{"compound": "Sb2(SO3)2(SO4)", "space_group": "C2/c, no. 15", "method": "HSEsol", "ΔH_f [eV/atom]": -1.29}
{"compound": "A15 V3Ge(110) surface", "space_group": "Pm-3n, no. 223", "method": "r²SCAN", "γ_surf [J m-2]": 2.37}